Hf3Cu4O8 (space group R-3m, No. 166) was studied in DFT-r2SCAN, where its G equals 42 GPa and its Young's modulus of elasticity equals 115 GPa.

Within HSEsol, Ga2Be15Mg7Te24 (space group P1, No. 1) is found to have a ΔE_f of -0.56 eV/atom.

Within r2SCANh, Pb7PtTi16O40 (space group Amm2) is found to have a net magnetic moment μ of 0.00 Bohr magnetons per atom.

NbZr2Hf2C4N (space group C2/m, No. 12) was studied in DFT-r2SCAN, where its ρ equals 9.41 g/cm³, its E_compound − E_competing phases equals 4 meV atom⁻¹, its cohesive energy per atom equals 7.76 eV/atom and its total density of states (TDOS) at E_F equals 0.23 per eV per atom.

Within DFT-HSE06, Tc2Pb8O11 (space group P4/nnc, No. 126) is found to have a computed band gap of 0.98 eV.

Within r2SCAN+rVV10, InGa3Sb4 (space group P-43m) is found to have a ρ of 5.62 g/cm³, an E_compound − E_competing phases of 14 meV atom⁻¹ and a cohesive energy per atom of 3.06 eV/atom.

Within DFT-r2SCAN, InS (space group P-6m2) is found to have an electronic part of the relative permittivity at the r²SCAN level of 6.44.

VAg2CsSe3S (space group Ama2, No. 40) was studied in G0W0@r2SCAN (with r2SCAN's spin-orbit coupling added), where its computed direct QP gap (G₀W₀+SOC) equals 2.05 eV and its computed difference between the direct and fundamental band gaps (G0W0+SOC) equals 0.06 eV.